Simulation summary

crystal; system; theory; remark; result
α-cristobalite SiO₂(101) slab with 4.9 single Si–OH groups per square nanometer of surface; "reaction Ta-O-H* + InMe3 → Ta-O-InMe2* + CH4 (next cycle's ligand exchange; following O-H* + TaCl5 → O-TaCl4* + HCl and then O-TaCl4* + H2O → O-TaCl3(OH)* + HCl and then O-TaCl3(OH)* + H2O → O-TaCl2(OH)2* + HCl and then O-TaCl2(OH)2* + H2O → O-TaCl(OH)3* + HCl and then O-TaCl(OH)3* + H2O → O-Ta(OH)4* + HCl; the grafted Ta is bonded to one O and one OH of the surface), periodic cell with a 1.63 nm² cross section"; transition-state theory on HSE06-D3(BJ)//r²SCAN+rVV10; r2SCAN+rVV10 missed its lab check on barriers; "log10 of the reaction rate per free site (s⁻¹) from the gas phase at 1 Torr and 400 °C 4.3; log10(kf/s⁻¹) at 100 °C starting from the adsorbed pre-reaction complex 8.7; log10(kf/s⁻¹) at 200 °C starting from the adsorbed pre-reaction complex 9.5; log10(kf/s⁻¹) at 300 °C starting from the adsorbed pre-reaction complex 9.9; log10(kf/s⁻¹) at 400 °C starting from the adsorbed pre-reaction complex 10.2"
silicon (001)-2x1 passivated with chlorine except at the sites involved; reaction P(SiH3)3(g) → P(SiH3)2* + SiH3* (dissociative adsorption) at the two atoms of one dimer (bare Si and bare Si), periodic cell with a 2.36 nm² cross section; transition-state theory on rev-vdW-DF2//r²SCAN+rVV10; r2SCAN+rVV10 missed its lab check on barriers; "log10 of the reaction rate per free site (s⁻¹) from the gas phase at 1 Torr and 600 °C 4.2; log10 of the reaction rate per free site (s⁻¹) from the gas phase at 1 Torr and 800 °C 3.2; log10 of the reaction rate per free site (s⁻¹) from the gas phase at 1 Torr and 1000 °C 2.6; log10(kf/s⁻¹) at 400 °C starting from the adsorbed pre-reaction complex 10.2; log10(kf/s⁻¹) at 600 °C starting from the adsorbed pre-reaction complex 10.7; log10(kf/s⁻¹) at 800 °C starting from the adsorbed pre-reaction complex 11.0"
F-terminated Ge(110) (one F per surface Ge atom); "etch step (*Ge)(*GeF)GeF2 + H2O(g) → (*Ge)GeF2(OH) + *GeHF (H2O breaking the Ge-Ge chain bond; once the site has reacted with 1 F2), periodic slab with a lateral area of 1.36 nm²"; transition-state theory on rev-vdW-DF2//r²SCAN+rVV10; r2SCAN+rVV10 missed its lab check on barriers; "log10 of the reaction rate per free site in s⁻¹ from the gas phase at 1 Torr and 25 °C -2.5; log10 of the reaction rate per free site in s⁻¹ from the gas phase at 1 Torr and 250 °C -0.9; log10 of the reaction rate per free site in s⁻¹ from the gas phase at 1 Torr and 600 °C 0.1; log₁₀[k(25 °C)/s⁻¹] for reaction from the adsorbed complex -1.8; log₁₀[k(250 °C)/s⁻¹] for reaction from the adsorbed complex 4.1; log₁₀[k(600 °C)/s⁻¹] for reaction from the adsorbed complex 7.3"
β-Si3N4(0001) with 6.0 NH2 and 6.0 NH per nm²; "reaction N-ZrCl(NH2)2* + NH3 → N-Zr(NH2)3* + HCl (co-reactant's ligand exchange; following N-H* + ZrCl4 → N-ZrCl3* + HCl and then N-ZrCl3* + NH3 → N-ZrCl2(NH2)* + HCl and then N-ZrCl2(NH2)* + NH3 → N-ZrCl(NH2)2* + HCl; the grafted Zr is bonded to one N and three NH2 of the surface), 1.50 nm² cell"; transition-state theory on HSE06-D3(BJ)//r²SCAN+rVV10; "r2SCAN+rVV10 missed its lab check on barriers; the products lie above the transition state"; "log10 of the reaction rate per free site (s⁻¹) from the gas phase at 1 Torr and 100 °C -3.2; log10 of the reaction rate per free site (s⁻¹) from the gas phase at 1 Torr and 200 °C -2.0; log10 of the reaction rate per free site (s⁻¹) from the gas phase at 1 Torr and 300 °C -1.2; log10 of the reaction rate per free site (s⁻¹) from the gas phase at 1 Torr and 400 °C -0.6; log10(kf/s⁻¹) at 100 °C starting from the adsorbed pre-reaction complex 0.4; log10(kf/s⁻¹) at 200 °C starting from the adsorbed pre-reaction complex 2.8"